We ran PBEsol ΔSCF on r²SCAN+rVV10 geometries on a Br atom (in Br3Si; bonded to Si, and to Hf of the surface; one of 2 alike) of reacted SiBr4 (split into Br3Si (on Hf and O) and Br (on Hf)) on hydroxylated m-HfO$_{2}$($\bar{1}$11) slab with 2.3 singly coordinated and 2.3 bridge-bonded OH groups per nm² of surface (surface coverage 0.76 nm⁻²) (remark: its lab check passed, but had no case like this; other products may be lower) and found that its E$_{B}$(Br 3d5/2) (adsorbate-free surface E$_{vac}$ = 0, calibrated to one experimental line) is 74.69 eV.